Relaxed structures from a DFT study of Al on Si's site next to a vacancy of C in SiC (F-43m)

They can include metastable forms and reference structures, such as a clean host or a free molecule. Learned potentials proposed many of the starting structures, and made any amorphous part.

A periodic cell (AlC127Si127, charge +1), relaxed in HSE06:
255
Lattice="-8.6976 8.6976 8.6976 8.6976 -8.6976 8.6976 8.6976 8.6976 -8.6976" pbc="T T T"
Si 8.689 6.532 -6.515
C 5.436 7.611 -5.437
Si 4.349 4.348 -4.349
Si 8.696 4.348 -4.345
Si 6.522 6.524 -4.348
Si 4.349 8.696 -4.349
C 3.261 3.261 -3.262
C 11.959 3.262 -3.262
C 5.437 5.435 -3.263
C 9.784 5.436 -3.262
C 3.263 7.61 -3.261
C 7.61 7.611 -3.262
C 5.436 9.786 -3.262
C 3.273 11.968 -3.253
Si 4.35 2.175 -2.176
Si 8.7 2.177 -2.174
Si 13.046 2.174 -2.173
Si 2.175 4.348 -2.176
Si 6.523 4.348 -2.175
Si 10.873 4.35 -2.172
Si 4.349 6.521 -2.176
Si 8.697 6.523 -2.173
Si 2.174 8.691 -2.175
Si 6.523 8.696 -2.175
Si 4.349 10.859 -2.175
C 3.261 1.087 -1.087
C 7.617 1.094 -1.085
C 11.959 1.087 -1.088
C 1.086 3.262 -1.088
C 5.436 3.261 -1.087
C 9.786 3.264 -1.088
C 3.262 5.436 -1.089
C 7.61 5.436 -1.088
C 1.087 7.61 -1.087
C 5.435 7.61 -1.089
C 3.261 9.784 -1.087
C 1.093 11.965 -1.076
Si -0.006 0.007 0.007
Si 4.366 0.017 0
Si 8.7 0.002 0.001
Si 2.177 2.178 -0.003
Si 6.525 2.177 0.001
Si 10.872 2.175 -0.001
Si 0.001 4.35 -0.001
Si 4.35 4.348 -0.001
Si 8.698 4.349 -0.001
Si 2.175 6.521 -0.001
Si 6.522 6.522 -0.002
Si -0.001 8.694 0.001
Si 4.349 8.691 0
Si 2.173 10.855 0.001
Si 4.404 12.985 0.061
Si 2.114 15.275 0.06
C 7.622 -1.087 1.1
C 11.959 -1.086 1.088
C 1.089 1.085 1.085
C 5.436 1.099 1.1
C 9.787 1.089 1.089
C 14.134 1.082 1.083
C -1.086 3.259 1.085
C 3.262 3.262 1.087
C 7.612 3.264 1.089
C 11.959 3.261 1.086
C 1.089 5.436 1.085
C 5.437 5.436 1.088
C 9.784 5.436 1.086
C -1.088 7.611 1.088
C 3.261 7.61 1.087
C 7.605 7.611 1.083
C 1.087 9.785 1.087
C 5.434 9.786 1.085
C -1.087 11.959 1.087
C 3.25 11.965 1.081
C 1.093 14.122 1.081
C -1.086 16.306 1.085
Si 4.349 -2.174 2.187
Si 8.705 -2.173 2.178
Si 13.044 -2.175 2.175
Si 2.166 0.007 2.18
Si 6.526 0.003 2.174
Si 10.871 0 2.175
Si 15.218 0.001 2.175
Si -0.001 2.176 2.174
Si 4.35 2.182 2.178
Si 8.697 2.174 2.172
Si 13.048 2.171 2.167
Si -2.173 4.347 2.171
Si 2.175 4.35 2.173
Si 6.523 4.348 2.175
Si 10.874 4.351 2.171
Si 0.002 6.522 2.172
Si 4.348 6.521 2.175
Si 8.694 6.525 2.167
Si -2.177 8.695 2.177
Si 2.173 8.694 2.175
Si 6.524 8.695 2.175
Si -0.003 10.869 2.177
Si 4.357 10.863 2.183
Si 2.173 13.046 2.191
C 14.133 3.249 3.249
C 9.772 7.61 3.249
C 3.261 -3.262 3.263
C 7.607 -3.259 3.258
C 11.96 -3.262 3.262
C 1.089 -1.089 3.26
C 5.436 -1.087 3.26
C 9.789 -1.087 3.266
C -1.086 1.084 3.259
C 3.264 1.084 3.258
C 7.612 1.089 3.264
C 11.962 1.09 3.265
C 1.089 3.259 3.259
C 5.436 3.266 3.266
C 9.787 3.264 3.263
C -1.081 5.434 3.255
C 3.261 5.437 3.262
C 7.613 5.439 3.264
C -3.264 7.608 3.266
C 1.086 7.611 3.261
C 5.436 7.611 3.261
C -1.088 9.784 3.262
C 3.26 9.787 3.259
C -3.261 11.958 3.261
C 1.087 11.959 3.261
C -1.085 14.132 3.259
Si 8.697 -4.349 4.349
Si 10.874 -2.176 4.35
Si 8.697 -0.003 4.347
Si -2.171 2.174 4.345
Si 2.174 2.174 4.349
Si 6.52 2.174 4.347
Si 10.864 2.169 4.342
Si -4.332 4.349 4.332
Si 0.002 4.347 4.346
Si 8.692 4.341 4.342
Si 4.347 4.351 4.35
Si -2.173 6.513 4.347
Si 2.173 6.523 4.348
Si 6.521 6.524 4.349
Si 4.349 8.697 4.35
Si 4.349 -4.349 4.355
Si 2.174 -2.174 4.355
Si 6.523 -2.174 4.35
Si -0.001 0.001 4.351
Si 4.349 0 4.35
Si -0.004 8.695 4.351
Si -2.177 10.869 4.351
Si 2.173 10.871 4.353
C 7.605 -5.432 5.435
C 5.435 -3.26 5.436
C 9.783 -3.261 5.435
C 3.263 -1.088 5.436
C 7.61 -1.087 5.436
C 1.091 1.082 5.435
C 5.436 1.087 5.436
C 9.787 1.089 5.438
C -1.076 3.249 5.436
C 3.262 3.26 5.435
C 7.612 3.264 5.438
C -3.226 5.372 5.4
C 1.087 5.436 5.435
C 5.435 5.437 5.436
C 9.793 5.448 5.444
C -1.092 7.608 5.438
C 3.261 7.612 5.434
C 7.612 7.611 5.436
C -3.264 9.781 5.438
C 1.086 9.785 5.435
C 5.436 9.785 5.435
C -1.088 11.958 5.435
Si 8.694 -6.516 6.521
Si 6.522 -4.347 6.525
Si 4.349 -2.174 6.525
Si 8.697 -2.176 6.523
Si 2.176 -0.001 6.525
Si 6.522 -0.001 6.522
Si 0.007 2.171 6.521
Si 4.347 2.174 6.523
Si 8.689 2.166 6.514
Si -2.158 4.349 6.506
Si 2.174 4.349 6.522
Si 6.516 4.349 6.523
Si 10.812 4.289 6.468
Si 0 6.524 6.522
Si 4.346 6.524 6.522
Si 8.685 6.524 6.522
Al -4.306 6.567 6.48
Si -2.173 8.699 6.533
Si 2.173 8.698 6.523
Si 6.521 8.697 6.523
C 5.437 -5.437 7.61
C 3.263 -3.26 7.61
C 7.61 -3.261 7.611
C 1.086 -1.086 7.61
C 5.437 -1.086 7.611
C -1.091 1.09 7.608
C 3.262 1.087 7.611
C 7.613 1.09 7.612
C -3.27 3.27 7.598
C 1.088 3.261 7.61
C 5.436 3.261 7.61
C -1.088 5.435 7.611
C 3.261 5.437 7.609
C 7.609 5.436 7.61
C 1.087 7.611 7.611
C 5.435 7.61 7.609
C -3.226 7.647 7.674
Si 6.523 -6.524 8.698
Si 4.35 -4.348 8.698
Si 2.175 -2.173 8.698
Si 6.523 -2.174 8.699
Si -0.001 0 8.698
Si 4.349 0 8.698
Si -2.167 2.168 8.705
Si 2.175 2.175 8.697
Si 6.519 2.173 8.698
Si 4.346 4.35 8.696
Si 8.681 4.348 8.698
Si 0.003 4.351 8.695
Si -2.158 6.541 8.698
Si 2.174 6.524 8.697
Si 6.516 6.524 8.698
Si 4.347 8.697 8.696
C 5.436 -3.262 9.785
C 3.261 -1.087 9.785
C 1.085 1.089 9.782
C 5.436 1.087 9.785
C -1.09 3.264 9.782
C 3.262 3.264 9.783
C -3.27 5.448 9.776
C 1.088 5.436 9.785
C 5.436 5.436 9.785
C -5.424 7.602 9.776
Si 4.35 -2.173 10.871
Si 2.172 0.002 10.869
Si 0.002 2.174 10.872
Si 4.347 2.177 10.87
Si -2.167 4.341 10.878
Si 2.175 4.349 10.871
Si 6.519 4.348 10.873
C 3.261 -3.262 11.959
C -1.09 1.089 11.957
C 3.259 1.094 11.953
C -3.264 3.264 11.958
C 1.085 3.264 11.957
Si 2.174 -2.157 13.029
Si -0.001 0.003 13.043
Si 4.339 0.002 13.044
Si -2.173 2.174 13.049
Si 2.172 2.177 13.044
C 3.198 -1.051 14.097
C 1.074 1.099 14.134
Si 2.174 0.017 15.203
C 1.096 -1.096 16.296
C -1.085 1.084 16.305

A periodic cell (AlC127Si127, net moment 1 μB), relaxed in HSE06:
255
Lattice="-8.6976 8.6976 8.6976 8.6976 -8.6976 8.6976 8.6976 8.6976 -8.6976" pbc="T T T"
C 7.594 7.595 -7.55
Si 8.681 6.514 -6.512
Si 6.514 8.681 -6.512
C 7.609 5.424 -5.42
C 5.424 7.609 -5.42
C 9.763 7.592 -5.403
C 7.591 9.763 -5.403
Si 8.697 4.343 -4.342
Si 6.519 6.519 -4.343
Si 10.871 6.514 -4.333
Si 4.343 8.697 -4.342
Si 8.685 8.685 -4.319
Si 6.513 10.871 -4.333
C 7.611 3.257 -3.258
C 11.959 3.263 -3.261
C 5.433 5.434 -3.259
C 9.783 5.43 -3.25
C 3.257 7.611 -3.258
C 5.43 9.783 -3.25
C 3.263 11.959 -3.261
C 7.602 7.602 -3.244
Si 8.698 2.171 -2.173
Si 13.05 2.175 -2.175
Si 6.524 4.348 -2.175
Si 10.873 4.345 -2.168
Si 4.348 6.524 -2.175
Si 8.696 6.518 -2.164
Si 2.171 8.698 -2.173
Si 6.517 8.696 -2.164
Si 4.345 10.873 -2.168
Si 2.175 13.05 -2.175
C 11.962 1.087 -1.088
C 5.436 3.26 -1.092
C 9.785 3.258 -1.084
C 3.26 5.436 -1.092
C 7.608 5.432 -1.082
C 5.431 7.609 -1.082
C 9.784 7.609 -1.082
C 3.258 9.785 -1.084
C 7.609 9.784 -1.081
C 1.087 11.962 -1.088
Si 2.195 2.195 -0.099
Al 0.024 0.024 -0.012
Si 4.338 0.012 -0.006
Si 8.697 0 -0.001
Si 13.053 0.001 0
Si 6.521 2.174 -0.002
Si 10.874 2.172 0
Si 15.223 2.169 -0.012
Si 0.012 4.338 -0.006
Si 4.345 4.345 -0.011
Si 8.697 4.345 0.003
Si 2.174 6.522 -0.002
Si 6.52 6.52 0.002
Si 10.873 6.521 0.004
Si 0 8.697 -0.001
Si 4.345 8.697 0.003
Si 8.696 8.696 0.004
Si 2.172 10.874 0
Si 6.521 10.873 0.004
Si 0.001 13.053 0
Si 2.169 15.223 -0.012
C 7.606 -1.083 1.085
C 11.961 -1.084 1.087
C 3.208 -1.038 1.089
C 5.429 1.089 1.085
C 9.784 1.087 1.086
C 14.139 1.086 1.09
C -1.038 3.208 1.089
C 3.247 3.247 1.077
C 7.607 3.259 1.088
C 11.961 3.259 1.088
C 1.089 5.429 1.085
C 5.43 5.43 1.086
C 9.784 5.433 1.089
C -1.083 7.606 1.085
C 3.259 7.607 1.088
C 7.608 7.608 1.088
C 1.087 9.784 1.086
C 5.433 9.785 1.089
C -1.085 11.962 1.087
C 3.259 11.961 1.088
C 1.086 14.139 1.09
Si 4.324 -2.152 2.179
Si 8.696 -2.168 2.17
Si 13.048 -2.173 2.175
Si 2.118 0.015 2.248
Si 6.519 0.004 2.173
Si 10.874 0.003 2.173
Si 0.014 2.118 2.249
Si 4.342 2.174 2.167
Si 8.697 2.173 2.174
Si 13.05 2.17 2.173
Si -2.153 4.324 2.18
Si 2.174 4.342 2.167
Si 6.52 4.347 2.175
Si 10.873 4.344 2.173
Si 0.004 6.52 2.173
Si 4.347 6.52 2.175
Si 8.697 6.521 2.175
Si -2.168 8.696 2.17
Si 2.173 8.697 2.174
Si 6.521 8.697 2.175
Si 0.002 10.874 2.173
Si 4.344 10.873 2.174
Si -2.173 13.048 2.175
Si 2.17 13.05 2.173
C 3.254 -3.255 3.263
C 7.605 -3.251 3.253
C 11.959 -3.259 3.258
C 5.427 -1.079 3.26
C 9.784 -1.082 3.257
C 3.247 1.102 3.265
C 7.607 1.088 3.262
C 11.96 1.088 3.263
C 1.102 3.248 3.266
C -3.255 3.255 3.263
C 5.428 3.259 3.26
C 9.784 3.259 3.26
C -1.079 5.427 3.26
C 3.259 5.428 3.26
C 7.608 5.434 3.261
C -3.251 7.605 3.253
C 1.088 7.607 3.262
C 5.434 7.608 3.261
C -1.082 9.784 3.257
C 3.259 9.784 3.26
C -3.259 11.959 3.258
C 1.088 11.96 3.263
Si 4.346 -4.346 4.348
Si 6.519 -2.171 4.346
Si 10.872 -2.168 4.342
Si 8.696 0.001 4.348
Si 6.52 2.176 4.349
Si 10.872 2.175 4.349
Si -4.346 4.346 4.348
Si 8.698 4.348 4.347
Si -2.172 6.519 4.346
Si 2.176 6.52 4.349
Si 0.001 8.697 4.348
Si 4.348 8.698 4.347
Si -2.168 10.872 4.342
Si 2.175 10.872 4.349
Si 4.344 -0.002 4.353
Si 2.178 2.178 4.372
Si -0.002 4.345 4.353
Si 4.349 4.349 4.352
Si 6.526 6.526 4.352
C 5.433 -3.258 5.435
C 9.783 -3.251 5.421
C 3.259 -1.087 5.441
C 7.607 -1.087 5.435
C 1.085 1.085 5.445
C 5.431 1.088 5.437
C 9.783 1.088 5.436
C -1.087 3.259 5.441
C 3.264 3.265 5.447
C 7.608 3.263 5.436
C -3.259 5.434 5.435
C 1.088 5.431 5.437
C 5.437 5.438 5.437
C 9.787 5.433 5.428
C -1.087 7.608 5.435
C 3.263 7.608 5.436
C 7.614 7.615 5.436
C -3.251 9.784 5.421
C 1.088 9.783 5.436
C 5.433 9.787 5.428
Si 6.522 -4.35 6.519
Si 10.878 -4.334 6.499
Si 4.349 -2.176 6.527
Si 8.698 -2.177 6.521
Si 2.174 -0.001 6.533
Si 6.523 -0.001 6.524
Si -0.001 2.174 6.533
Si 4.352 2.177 6.531
Si 8.697 2.177 6.523
Si -2.176 4.349 6.527
Si 2.177 4.352 6.531
Si 6.528 4.357 6.528
Si -4.351 6.522 6.519
Si -0.001 6.523 6.524
Si 4.357 6.529 6.528
Si 8.713 6.534 6.525
Si -2.177 8.698 6.521
Si 2.177 8.697 6.523
Si 6.533 8.713 6.525
Si -4.334 10.878 6.499
C 7.585 -7.545 7.57
C 5.432 -5.428 7.614
C 9.781 -5.41 7.567
C 3.261 -3.261 7.614
C 7.613 -3.27 7.612
C 5.439 -1.091 7.613
C 9.783 -1.089 7.61
C 3.264 1.087 7.615
C 7.61 1.087 7.609
C -3.261 3.261 7.614
C 1.087 3.264 7.615
C 5.44 3.265 7.613
C -5.428 5.432 7.613
C -1.091 5.439 7.613
C 3.265 5.44 7.613
C 7.617 5.447 7.613
C -7.545 7.585 7.57
C -3.27 7.614 7.612
C 1.087 7.61 7.61
C 5.447 7.618 7.613
C -5.41 9.781 7.567
C -1.09 9.783 7.61
Si 4.349 -4.351 8.698
Si 6.529 -2.181 8.697
Si 4.353 -0.002 8.7
Si 2.175 2.175 8.701
Si 6.526 2.177 8.699
Si -4.351 4.35 8.698
Si -0.003 4.353 8.7
Si 4.353 4.353 8.7
Si -2.181 6.529 8.697
Si 2.177 6.526 8.699
Si 6.539 6.539 8.712
C 5.454 -3.28 9.785
C 3.268 -1.094 9.786
C 1.087 1.087 9.786
C 5.44 1.087 9.784
C -1.094 3.268 9.786
C 3.263 3.263 9.784
C 1.087 5.44 9.784
C 5.438 5.439 9.786
C -3.28 5.454 9.785
Si 4.36 -2.185 10.871
Si 2.177 -0.003 10.872
Si -0.003 2.177 10.872
Si 4.351 2.175 10.87
Si -2.185 4.36 10.871
Si 2.175 4.351 10.87
C 3.267 -3.268 11.954
C 1.088 -1.089 11.956
C -1.089 1.088 11.956
C 3.265 1.087 11.954
C -3.268 3.267 11.954
C 1.086 3.265 11.954
Si 2.179 -2.178 13.04
Si 0.001 0.001 13.044
Si 4.358 -0.003 13.034
Si -2.178 2.179 13.04
Si 2.175 2.175 13.039
Si -0.003 4.358 13.034
Si 4.351 4.351 13.039
C 3.278 -1.09 14.111
C 1.09 1.09 14.126
C -1.09 3.278 14.111
C 3.265 3.266 14.121
Si 2.186 -0.011 15.198
Si -0.012 2.186 15.198

A periodic cell (AlC127Si127, charge +1), relaxed in DD-r2SCAN (15.3% exact exchange):
255
Lattice="-8.6887 8.6887 8.6887 8.6887 -8.6887 8.6887 8.6887 8.6887 -8.6887" pbc="T T T"
Si 8.678 6.526 -6.507
C 5.43 7.603 -5.43
C 7.603 9.772 -5.432
Si 4.343 4.343 -4.344
Si 8.687 4.344 -4.34
Si 6.514 6.517 -4.343
Si 4.343 8.687 -4.343
C 3.257 3.258 -3.259
C 7.601 3.258 -3.259
C 11.946 3.258 -3.258
C 5.431 5.43 -3.259
C 9.774 5.431 -3.258
C 3.258 7.602 -3.257
C 7.602 7.603 -3.258
C 5.429 9.776 -3.258
C 3.269 11.955 -3.25
Si 4.344 2.173 -2.173
Si 8.69 2.174 -2.171
Si 13.032 2.172 -2.17
Si 2.171 4.344 -2.173
Si 6.516 4.343 -2.172
Si 10.861 4.345 -2.169
Si 4.344 6.514 -2.173
Si 8.687 6.516 -2.17
Si 2.171 8.682 -2.172
Si 6.515 8.687 -2.172
Si 4.344 10.848 -2.172
C 3.257 1.086 -1.085
C 7.608 1.093 -1.083
C 11.945 1.086 -1.086
C 1.085 3.259 -1.086
C 5.43 3.258 -1.085
C 9.776 3.26 -1.086
C 3.258 5.43 -1.087
C 7.601 5.43 -1.086
C 1.085 7.602 -1.086
C 5.429 7.602 -1.087
C 3.257 9.774 -1.086
C 1.091 11.953 -1.075
Si -0.007 0.008 0.008
Si 4.361 0.017 0
Si 8.69 0.002 0.002
Si 2.174 2.176 -0.002
Si 6.518 2.175 0.002
Si 10.86 2.173 0
Si 0 4.345 0
Si 4.344 4.344 0
Si 8.689 4.345 0
Si 2.172 6.514 -0.001
Si 6.514 6.515 -0.001
Si -0.002 8.685 0.001
Si 4.344 8.682 0.001
Si 2.17 10.844 0.001
Si 4.4 12.971 0.062
Si 2.11 15.261 0.062
C 7.613 -1.086 1.099
C 11.946 -1.085 1.088
C 1.087 1.084 1.085
C 5.429 1.098 1.099
C 9.776 1.088 1.089
C 14.118 1.082 1.083
C -1.085 3.256 1.084
C 3.257 3.259 1.087
C 7.603 3.261 1.089
C 11.946 3.258 1.086
C 1.087 5.431 1.085
C 5.43 5.431 1.088
C 9.773 5.431 1.086
C -1.087 7.603 1.087
C 3.257 7.602 1.087
C 7.597 7.603 1.082
C 1.085 9.776 1.087
C 5.428 9.776 1.085
C -1.086 11.947 1.087
C 3.246 11.953 1.081
C 1.091 14.108 1.081
C -1.086 16.289 1.085
Si 4.344 -2.172 2.185
Si 8.695 -2.17 2.176
Si 13.03 -2.172 2.173
Si 2.163 0.008 2.179
Si 6.519 0.003 2.173
Si 10.859 0 2.173
Si 15.201 0.002 2.173
Si -0.002 2.174 2.173
Si 4.345 2.179 2.176
Si 8.687 2.172 2.17
Si 13.034 2.169 2.165
Si -2.171 4.343 2.17
Si 2.172 4.345 2.171
Si 6.515 4.344 2.173
Si 10.862 4.347 2.169
Si 0.001 6.515 2.17
Si 4.343 6.515 2.173
Si 8.685 6.518 2.165
Si -2.175 8.687 2.176
Si 2.17 8.685 2.174
Si 6.517 8.686 2.173
Si -0.004 10.858 2.175
Si 4.352 10.851 2.182
Si 2.17 13.032 2.189
C 14.118 3.246 3.247
C 9.761 7.603 3.247
C 3.257 -3.258 3.26
C 7.599 -3.256 3.256
C 11.946 -3.259 3.259
C 1.087 -1.088 3.257
C 5.429 -1.086 3.257
C 9.778 -1.086 3.263
C 3.259 1.083 3.256
C 7.603 1.088 3.261
C 11.948 1.089 3.262
C 1.087 3.256 3.257
C 5.429 3.262 3.263
C 9.776 3.26 3.26
C -1.08 5.428 3.252
C 3.257 5.431 3.259
C 7.604 5.433 3.262
C 11.945 5.43 3.259
C -3.262 7.6 3.262
C 1.084 7.603 3.259
C 5.43 7.603 3.259
C -1.088 9.774 3.259
C 3.255 9.777 3.256
C 7.599 9.777 3.257
C -3.259 11.946 3.259
C 1.085 11.947 3.258
C -1.085 14.118 3.256
Si 8.687 -4.345 4.345
Si 6.515 -2.172 4.346
Si 10.861 -2.174 4.346
Si -0.002 0.002 4.348
Si 4.343 0 4.346
Si 8.687 -0.003 4.343
Si -2.17 2.172 4.341
Si 2.17 2.172 4.345
Si 6.513 2.171 4.343
Si 10.852 2.166 4.337
Si -4.328 4.345 4.328
Si 0.002 4.343 4.342
Si 4.341 4.346 4.346
Si 8.681 4.336 4.337
Si -2.171 6.506 4.343
Si 2.17 6.517 4.344
Si 6.514 6.517 4.345
Si -0.004 8.687 4.347
Si 4.344 8.687 4.346
Si -2.175 10.858 4.347
Si 2.17 10.86 4.349
Si 4.344 -4.345 4.351
Si 2.171 -2.172 4.351
C 7.597 -5.426 5.431
C 5.429 -3.257 5.431
C 9.773 -3.258 5.43
C 3.258 -1.087 5.431
C 7.602 -1.086 5.431
C 1.089 1.082 5.431
C 5.43 1.086 5.431
C 9.775 1.087 5.433
C -1.075 3.246 5.431
C 3.257 3.257 5.43
C 7.603 3.26 5.433
C -3.223 5.368 5.395
C 1.085 5.43 5.43
C 5.429 5.432 5.431
C 9.782 5.442 5.439
C -1.091 7.6 5.433
C 3.256 7.604 5.429
C 7.603 7.603 5.431
C -3.262 9.771 5.433
C 1.084 9.775 5.43
C 5.43 9.775 5.43
Si 8.685 -6.509 6.515
Si 6.514 -4.343 6.519
Si 4.344 -2.171 6.519
Si 8.687 -2.174 6.517
Si 2.173 -0.001 6.519
Si 6.514 -0.001 6.516
Si 0.006 2.169 6.515
Si 4.341 2.172 6.517
Si 8.678 2.163 6.508
Si -2.157 4.345 6.499
Si 2.17 4.345 6.516
Si 6.509 4.344 6.516
Si 10.798 4.283 6.46
Si -0.001 6.518 6.516
Si 4.341 6.517 6.516
Si 8.675 6.517 6.516
Al -4.3 6.562 6.471
Si -2.171 8.691 6.527
Si 2.17 8.689 6.517
Si 6.514 8.688 6.517
C 5.43 -5.431 7.603
C 3.258 -3.257 7.603
C 7.601 -3.258 7.603
C 1.084 -1.085 7.603
C 5.431 -1.085 7.604
C -1.09 1.089 7.601
C 3.258 1.086 7.603
C 7.604 1.088 7.605
C -3.267 3.267 7.592
C 1.086 3.258 7.603
C 5.429 3.258 7.603
C -1.087 5.43 7.603
C 3.257 5.432 7.602
C 7.6 5.43 7.603
C 1.085 7.603 7.603
C 5.429 7.602 7.602
C -3.223 7.639 7.666
Si 6.515 -6.517 8.69
Si 4.344 -4.344 8.69
Si 2.172 -2.171 8.69
Si 6.516 -2.172 8.69
Si -0.002 0 8.69
Si 4.343 0.001 8.69
Si -2.165 2.166 8.697
Si 2.172 2.173 8.688
Si 6.511 2.171 8.69
Si 0.002 4.347 8.686
Si 4.341 4.345 8.688
Si 8.671 4.344 8.69
Si -2.157 6.534 8.689
Si 2.171 6.518 8.689
Si 6.509 6.517 8.69
Si 4.342 8.688 8.687
C 5.43 -3.258 9.775
C 3.257 -1.085 9.775
C 1.083 1.088 9.773
C 5.43 1.086 9.776
C -1.089 3.26 9.773
C 3.257 3.26 9.773
C -3.267 5.442 9.767
C 1.086 5.431 9.775
C 5.429 5.431 9.775
C -5.42 7.595 9.767
Si 4.344 -2.171 10.861
Si 2.17 0.002 10.858
Si 0.001 2.172 10.862
Si 4.342 2.174 10.859
Si -2.165 4.336 10.868
Si 2.172 4.345 10.86
Si 6.511 4.344 10.862
C 3.255 1.093 11.941
C -3.261 3.26 11.946
C 1.083 3.261 11.945
Si 2.172 -2.154 13.017
Si -0.001 0.003 13.03
Si 4.333 0.002 13.031
Si -2.172 2.171 13.036
Si 2.169 2.175 13.031
C 3.195 -1.05 14.083
C 1.072 1.098 14.12
Si 2.172 0.016 15.188
C 1.093 -1.094 16.28
C -1.084 1.083 16.289
